Mn2FeSn in P4/mmm, tetragonal
functional: vdW-DF-cx
formation energy from the elements: 0.11 eV atom⁻¹

RbK2LaI6 in R3, rhombohedral
functional: r2SCAN
formation energy from the elements: -1.87 eV atom⁻¹

Lu2CS in P63/mmc, hexagonal
functional: LDA
formation energy from the elements: -1.42 eV atom⁻¹

BaCdSn in P63/mmc, hexagonal
functional: HSE06
formation energy from the elements: -0.63 eV atom⁻¹

FeGaSn in F-43m
functional: RPA@PBEsol
remark: not the ground state; doubtful: it includes the strain energy of another functional's geometry
formation energy from the elements: 0.12 eV atom⁻¹

CdGaAlSTeSe2 in P1
functional: TM
formation energy from the elements: -0.63 eV atom⁻¹

Mo2WTiSi4 in Pmm2, orthorhombic
functional: BEEF-vdW
formation energy from the elements: -0.24 eV atom⁻¹

strontium hexafluoroplumbate in R-3m, rhombohedral
functional: PBEsol
formation energy from the elements: -2.66 eV atom⁻¹

FrRbAg2Te2 in P-3m1, trigonal
functional: AM05
formation energy from the elements: -0.59 eV atom⁻¹

Ga3PSb2 in Imm2
functional: r2SCAN
formation energy from the elements: -0.29 eV atom⁻¹

TiZn2Sb in P4/mmm, tetragonal
functional: PBEsol
formation energy from the elements: -0.13 eV atom⁻¹

ordered Al0.2Sc0.4In0.4N in Imm2, orthorhombic
functional: r2SCAN
formation energy from the elements: -1.03 eV atom⁻¹

AuCu3O2 in P2, monoclinic
functional: N12
formation energy from the elements: -0.26 eV atom⁻¹

MgZrZn6 in P4/mmm, tetragonal
functional: PET-OMat-S (machine-learned potential)
formation energy from the elements: -0.15 eV atom⁻¹

Cd3SeTe2 in Immm, orthorhombic
functional: LDA
remark: doubtful: it includes the strain energy of another functional's geometry
formation energy from the elements: -0.28 eV atom⁻¹

ordered Mg0.25Cd0.75S0.5Se0.5 in Pm, monoclinic
functional: SevenNet-0+D3(BJ) (machine-learned potential)
formation energy from the elements: -0.80 eV atom⁻¹

In5B2AsSb6 in R3m, rhombohedral
functional: PET-OMat-S (machine-learned potential)
formation energy from the elements: 0.21 eV atom⁻¹

MgZrIrCo in F-43m, cubic
functional: r2SCAN
formation energy from the elements: -0.48 eV atom⁻¹

Ti2MoAl5 in Pmm2, orthorhombic
functional: PBEsol
formation energy from the elements: -0.33 eV atom⁻¹

Rb2LiAgThO4 in Cm, monoclinic
functional: LDA
remark: doubtful: it includes the strain energy of another functional's geometry
formation energy from the elements: -2.26 eV atom⁻¹

BiAsTe3 in P21/m, monoclinic
functional: optB86b-vdW
remark: doubtful: it includes the strain energy of another functional's geometry
formation energy from the elements: -0.06 eV atom⁻¹

HfZrMoCo in P4mm, tetragonal
functional: vdW-DF2
remark: doubtful: it includes the strain energy of another functional's geometry
formation energy from the elements: -0.19 eV atom⁻¹

CoRh2Ni3Zn6 in Immm, orthorhombic
functional: MACE-MPA-0 (machine-learned potential)
formation energy from the elements: -0.26 eV atom⁻¹

Hf3S5Se in Cm, monoclinic
functional: PET-MAD-S 1.6+D3(BJ) (machine-learned potential)
formation energy from the elements: -1.84 eV atom⁻¹

Mg3TiIr4 in P4/mmm, tetragonal
functional: LAK
formation energy from the elements: -0.70 eV atom⁻¹

K2Mg3SiP4 in C222
functional: r2SCAN
formation energy from the elements: -0.69 eV atom⁻¹

KRbLaBiSe4 in P2/m, monoclinic
functional: PET-OMat-S (machine-learned potential)
formation energy from the elements: -1.30 eV atom⁻¹

lanthanum oxybromide in P4/nmm, tetragonal
functional: PBEsol
formation energy from the elements: -3.14 eV atom⁻¹

Sc3RuAg2 in P4/mmm
functional: WC
formation energy from the elements: -0.45 eV atom⁻¹

NaMgBN2 in I-4m2, tetragonal
functional: PET-OMAD-S (machine-learned potential)
formation energy from the elements: -0.71 eV atom⁻¹

MgZr3Pt2AgAl2 in Amm2, orthorhombic
functional: PBEsol
formation energy from the elements: -0.69 eV atom⁻¹

WSnS2Se2 in R3m
functional: r2SCAN+rVV10
formation energy from the elements: -0.38 eV atom⁻¹